{"formula": "CaPtO3", "sg": "P6322", "xc": "GGA-PBEsol", "remark": "doubtful", "electron effective mass [m_0]": 1.78}
{"formula": "SnSSe", "sg": "C2/c", "case": "two-dimensional crystal, number of layers: 2", "xc": "r2SCAN+rVV10", "remark": "doubtful", "electron effective mass [m_0]": 0.34}